DFT results

PBEsol predicts that YSc6InN8 (space group Cmmm) has a calculated bandgap of 0.3 eV. HSE06 gives Sr2SbAsH2 (space group Pm) a calculated bandgap of 0.9 eV.